Crystal; Symmetry; Case; Functional; Remark; Ionization potential (IP) [eV]
La₂PdO₂; I4/mmm, tetragonal; (100) surface plane, film 7.9 angstroms in thickness; AM05; -; 2.18
HoOH; F-43m; (110) surface, 3.7 Å film; HSE06 hybrid DFT; -; 5.58
Cd₂ZnSeTe₂; Cmc2₁, orthorhombic; (100) surface plane, film 6.6 angstroms in thickness; r2SCAN meta-GGA; -; 5.77
TlInF₃; C2/m, monoclinic; (110) surface plane, film 12.5 angstroms in thickness; vdW-DF3-opt1; -; 6.03
B4PAs2Sb; R3m; (11-20) surface, 3.4 Å film; HSE06 hybrid DFT; -; 5.93
SrBiO3; R-3; (11-20) surface, 12.2 Å film; r2SCAN+D3(BJ)-ATM; -; 5.22
ZnGeO3; Pnma; (100) surface, 10.1 Å film; DFT-LDA; -; 6.95
SrS₃; Aea2, orthorhombic; (010) surface plane, film 8.1 angstroms in thickness; HSE06 hybrid DFT; -; 5.64
ordered CdS₀.₈Se₀.₂; I4̄, tetragonal; (100) surface plane, film 18.6 angstroms in thickness; DFT-LDA; -; 5.79
La₂FeAlO₆; I4/m, tetragonal; (100) surface plane, film 5.4 angstroms in thickness; r2SCAN meta-GGA; not the ground state; 4.87
SnFBr; P2₁/m, monoclinic; ultrathin sheet, 1-layer-thick film; rVV10; doubtful: the cells may differ in a second way, such as a distortion that only some of them made, so their differences needn't come from the stated change; 5.73
Cd₃SSe₂; P6₃mc, hexagonal; (101̄0) surface plane, film 3.7 angstroms in thickness; GGA-PBEsol; -; 5.59
YAlCO; P6₃mc, hexagonal; (112̄0) surface plane, film 8.6 angstroms in thickness; BEEF-vdW; -; 3.70
ordered In₀.₈Al₀.₂As₀.₆Sb₀.₄; R3m, rhombohedral; (112̄0) surface plane, film 8.7 angstroms in thickness; GGA-PBEsol; -; 4.85
CaO; P63/mmc; (10-10) surface, 10.3 Å film; r2SCAN meta-GGA; -; 4.12
K2SbBr5; C2; (100) surface, 11.8 Å film; HSE06 hybrid DFT; -; 6.63
SnPtS₂Se₂; Cm, monoclinic; ultrathin sheet, 1-layer-thick film; HISS; doubtful; 6.32
LiBaP; P6̄m2, hexagonal; (112̄0) surface plane, film 13.1 angstroms in thickness; HISS; -; 3.09
La2ZnIrO6; P21/c; (010) surface, 5.7 Å film; GGA-PBEsol; -; 4.39
LaSeCl; Pnma, orthorhombic; (100) surface plane, film 11.3 angstroms in thickness; HSE06 hybrid DFT; -; 6.30
anti-B-sesquioxide-type Mg₃N₂; -; (001) surface plane, film 10.6 angstroms in thickness; HSE06 hybrid DFT; -; 4.06
LaFAt₂; R3m, rhombohedral; ultrathin sheet, 2L; HSE06+D3; doubtful: the result may have an error that comes from the set-up or the analysis; 6.35
GaAlAsSb; Pmc21; (110) surface, 14.4 Å film; WC; -; 4.74
SiTe; Cmc2₁, orthorhombic; ultrathin sheet, 1-layer-thick film; SCAN+rVV10; -; 4.60